zinc-blende GaAs (F-43m), In substituting for Ga, 1 in 27 / HSE06 hybrid DFT / calculated widest gap near the Fermi level: 1.455 eV / calculated gap between filled and empty levels: 1.455 eV [measured: undoped GaAs (cubic, F-43m): band gap 1.4 eV (298 K)]